First-principles data

At the GGA-PBEsol level, Pt$_{5}$Al in P4/mmm shows a resistivity ρ at 300 K of 15.0 micro-ohm cm.
According to GGA-PBEsol, LaCaAuAg in F-43m (on the lattice of SrCaAuAg) has a resistivity ρ at 300 K of 27.4 micro-ohm cm.
According to r²SCAN, Pt$_{2}$CuIn in Pmmm has a resistivity ρ at 300 K of 4.0 micro-ohm cm.
At the r²SCAN level, TiTaPtAl$_{5}$ in Pmm2 shows a resistivity ρ at 300 K of 26.3 micro-ohm cm.
According to GGA-PBEsol, BaAgIn$_{2}$Ge in Imm2 has a resistivity ρ at 300 K of 34.2 micro-ohm cm.
According to GGA-PBEsol, NbTa$_{3}$Si$_{2}$ in Fmm2 has a resistivity ρ at 300 K of 38.9 micro-ohm cm.
According to r²SCAN, WMo3N4 in P-3m1 has a resistivity ρ at 300 K of 17.8 micro-ohm cm.
According to r²SCAN, SrMgTiPt2 in I-4m2 has a resistivity ρ at 300 K of 53.0 micro-ohm cm.
According to GGA-PBEsol, LaPt3Cu2 in P6/mmm (remark: doubtful) has a resistivity ρ at 300 K of 22.5 micro-ohm cm.
According to GGA-PBEsol, Ta$_{5}$NbCN$_{2}$ in P3m1 has a resistivity ρ at 300 K of 22.7 micro-ohm cm.
According to GGA-PBEsol, Mg$_{3}$Zr in P$\bar{6}$m2 has a resistivity ρ at 300 K of 19.2 micro-ohm cm.
At the GGA-PBEsol level, Sc$_{3}$PtGa$_{5}$ in P$\bar{6}$2m shows a resistivity ρ at 300 K of 26.4 micro-ohm cm.
At the r²SCAN level, TiIrRhCu in Pmmm shows a resistivity ρ at 300 K of 30.6 micro-ohm cm.
According to GGA-PBEsol, TiNb$_{4}$CN$_{4}$ in P3m1 has a resistivity ρ at 300 K of 32.9 micro-ohm cm.
According to GGA-PBEsol, NbCu5 in F-43m (remark: doubtful) has a resistivity ρ at 300 K of 65.8 micro-ohm cm.
At the GGA-PBEsol level, Hf4AgCu in P4/mmm shows a resistivity ρ at 300 K of 37.3 micro-ohm cm.
At the r²SCAN level, RhPdNi$_{2}$Ge$_{2}$ in P4mm shows a resistivity ρ at 300 K of 20.8 micro-ohm cm.
At the GGA-PBEsol level, Si$_{2}$CGe in P3m1 (+2.4% biaxial strain in the (0001) plane) shows a resistivity ρ at 300 K of 87.1 micro-ohm cm.
According to r²SCAN, Heusler TiCu$_{2}$In in Fm$\bar{3}$m has a resistivity ρ at 300 K of 18.6 micro-ohm cm.
According to GGA-PBEsol, In3Te in R-3m has a resistivity ρ at 300 K of 23.4 micro-ohm cm.
According to GGA-PBEsol, Ta$_{2}$Co in I4/mcm has a resistivity ρ at 300 K of 38.6 micro-ohm cm.
According to GGA-PBEsol, Ru3Co2Al5 in P2/m has a resistivity ρ at 300 K of 10.9 micro-ohm cm.
At the r²SCAN level, CaTaIr in P4/nmm shows a resistivity ρ at 300 K of 16.7 micro-ohm cm.
According to GGA-PBEsol, Ba2NiGe in R3m (on the lattice of Ba2PdGe) (remark: doubtful) has a resistivity ρ at 300 K of 86.6 micro-ohm cm.